{"formula": "TiCrC", "sg": "R3m", "xc": "MACE-MPA-0 (machine-learned potential)", "C44 [GPa]": 42.42, "Voigt-Reuss-Hill Poisson ratio ν_VRH": 0.348, "longitudinal sound velocity vl (polycrystalline) [km s⁻¹]": 6.439, "polycrystalline shear wave velocity [km s⁻¹]": 3.109, "θD from elastic constants [K]": 468.3}
{"formula": "HfZrMn2Si2", "sg": "P-62m", "xc": "SevenNet-l3i5 (machine-learned potential)", "C44 [GPa]": 82.51}